First-principles data

ωB97X-D3(BJ) gives the product complex of the gas-phase ligand exchange Ni(acac)2 + AlH3 → NiH(acac) + AlH2(acac) (triplet; acac: acetylacetonate) a separation of the aluminum and oxygen atoms between which the reaction forms a bond of 1.83 Å and a MBO(Al–O) for the bond formed during the reaction of 1.39.

B3LYP-D4/C-PCM gives transition state 2 for aqueous-phase rupture of the Al–O bond by Cl⁻ in an Al(OH)2(H2O)-OAl(OH)2(H2O) cluster representing Al2O3 (3 further explicit waters, etchant at 1 mol/L, a path on which the metal first binds the new group; at this point: Al-O breaks) a length of the Al–O bond to the leaving group of 2.603 Å and a modulus of the imaginary frequency ωi of 105 1/cm.

ωB97X-D3(BJ) gives the reactant complex of the gas-phase reaction Al(CH3CH(CH3)O)(CH3)2 + Si(OOH)(OSiH3)3 → Al(OOSi(OSiH3)3)(CH3)2 + CH3CH(CH3)OH (singlet; second reactant: a molecular model of a hydroperoxide; surface modeled: silica) a r(Al–O) of the scissile bond of 1.78 Å, a Mayer bond index of the Al-O bond that the reaction cleaves of 0.80, a r(H–O) of the scissile bond of 1.02 Å, a Mayer bond index of the H-O bond that the reaction cleaves of 0.82, a separation of the aluminum and oxygen atoms between which the reaction forms a bond of 2.79 Å and a MBO(Al–O) for the bond formed during the reaction of 0.05.

B3LYP-D4/C-PCM gives the second transition state in the aqueous cleavage of the Al-O bond of Al(OH)2(H2O)-OSi(OH)3 (a cluster model of a silicate of Al) by HF2⁻ with NH4⁺ (3 further explicit waters, etchant at 1 mol/L, its parts already together, a path on which the metal first binds the new group; at this point: Al-F forms) a length of the Al–O bond to the leaving group of 1.750 Å, a modulus of the imaginary frequency ωi of 146 1/cm, a bond-forming Al–F distance of 2.510 Å and an entering group–reaction centre–leaving group angle of 86 deg.

ωB97X-D3(BJ) gives the product complex of the gas-phase reaction Al(CH3CH(CH3)O)(CH3)2 + Si(OH)(OSiH3)3 → Al(OSi(OSiH3)3)(CH3)2 + CH3CH(CH3)OH (singlet; second reactant: a molecular model of a lone silanol; surface modeled: silica) a r(Al–O) of the scissile bond of 1.96 Å, a Mayer bond index of the Al-O bond that the reaction cleaves of 0.51, a r(H–O) of the scissile bond of 2.69 Å, a Mayer bond index of the H-O bond that the reaction cleaves of 0.00, a separation of the aluminum and oxygen atoms between which the reaction forms a bond of 1.77 Å and a MBO(Al–O) for the bond formed during the reaction of 0.89.

ωB97X-D3(BJ) predicts that the reactant complex of the gas-phase ligand exchange Cu(acac)2 + AlCl3 → Cu(acac)Cl + Al(acac)Cl2 (doublet; acac: acetylacetonate) has a separation of the aluminum and oxygen atoms between which the reaction forms a bond of 1.83 Å and a MBO(Al–O) for the bond formed during the reaction of 0.63.

B3LYP-D4/C-PCM predicts that the TS1 structure for attack of H3PO4 on AlF2(H2O)-OAl(OH)2(H2O) (a molecular model of Al2O3) leading to Al–O cleavage in water (3 further explicit waters, etchant at 1 mol/L, a path on which the metal first binds the new group; at this point: Al-O forms) has a length of the Al–O bond to the leaving group of 1.804 Å, a modulus of the imaginary frequency ωi of 134 1/cm, a bond-forming Al–O distance of 2.576 Å and an entering group–reaction centre–leaving group angle of 69 deg.

ωB97X-D3(BJ) predicts that the transition state of the gas-phase ligand exchange Ir(acac)(CO)2 + AlH3 → IrH(CO)2 + AlH2(acac) (singlet path, step 1 of 2; acac: acetylacetonate) has a separation of the aluminum and oxygen atoms between which the reaction forms a bond of 1.89 Å and a MBO(Al–O) for the bond formed during the reaction of 0.55.

B3LYP-D4/C-PCM gives the first intermediate in the aqueous cleavage of the Al-O bond of Al(OH)2(H2O)-OSi(OH)3 (a cluster model of a silicate of Al) by NH2OH (by its O) (3 further explicit waters, etchant at 1 mol/L, a path on which the metal first binds the new group; at this point: with the bond whole and a new group other than water on the metal) a length of the Al–O bond to the leaving group of 1.736 Å.

ωB97X-D3(BJ) predicts that the transition state of the gas-phase ligand exchange Ir(acac)(CO)2 + AlCl3 → IrCl(CO)2 + Al(acac)Cl2 (singlet path, step 1 of 2; acac: acetylacetonate) has a separation of the aluminum and oxygen atoms between which the reaction forms a bond of 1.80 Å and a MBO(Al–O) for the bond formed during the reaction of 0.71.

ωB97X-D3(BJ) predicts that the reactant complex of the gas-phase ligand exchange Pt(acac)2 + AlCl3 → Pt(acac)Cl + Al(acac)Cl2 (singlet; acac: acetylacetonate) has a separation of the aluminum and oxygen atoms between which the reaction forms a bond of 1.88 Å and a MBO(Al–O) for the bond formed during the reaction of 0.60.

B3LYP-D4/C-PCM predicts that the second activated complex formed as NH3 splits the aluminum–oxygen bond of Al(OH)2(H2O)-OAl(OH)2(H2O) (a cluster mimicking Al2O3) in aqueous solution (3 further explicit waters, etchant at 1 mol/L, a path on which the metal first binds the new group; at this point: Al-O breaks) has a length of the Al–O bond to the leaving group of 2.765 Å and a modulus of the imaginary frequency ωi of 98 1/cm.

ωB97X-D3(BJ) predicts that gaseous Al(hfac)⁻ (doublet, anion of: (hexafluoroacetylacetonato)aluminium) has an Al(center)–O(ligand) distance of 1.844 Å and an O–Al–O interatomic angle of 94 deg.